Computed values

r2SCAN gives Ag3CuF5 [P4/mbm] a magnetic moment of 0.0 μB per atom.

r²SCAN+rVV10 predicts that K2Cu3SiF12 [Pn-3m] has a magnetic moment of 0.0 μB per atom.

r²SCAN+U+rVV10 predicts that CrNa₂O₃ [Fddd, no. 70] has a magnetic moment of 0.0 μB per atom.

r2SCAN predicts that Cd₂NiY₆ [Immm, no. 71] has a magnetic moment of 0.0 μB per atom.